Simulation summary

| crystal | system | method | remark | ⁶⁷Zn nuclear quadrupole coupling constant C_Q (mean absolute value, 11 sites with Zn in that position) [MHz] | ⁶⁷Zn C_Q magnitude (min of 11 Zn sites) [MHz] | ⁶⁷Zn NMR quadrupolar coupling magnitude abs(C_Q), highest of 11 Zn sites [MHz] | 1σ dispersion in the magnitude of C_Q (e²qQ/h) for ⁶⁷Zn over 11 zinc sites [MHz] | size of the quadrupole coupling C_Q of ⁶⁷Zn (mean over the 5 sites where it's bonded to 2 O) [MHz] | size of the quadrupole coupling C_Q of ⁶⁷Zn (mean over the 6 sites where it's bonded to 3 O) [MHz] |
|---|---|---|---|---|---|---|---|---|---|
| low-density a-InGaZnO4 model with ρ = 5.53 g·cm⁻³ | metal with a share of the trapped electrons at an O vacancy (charge 0) | LAK on r2SCAN geometries | such values missed their lab check; a learned potential made the glass; some sites may ionize in a larger cell | 31.4 | 7.9 | 48.0 | 14.5 | 42.4 | 22.2 |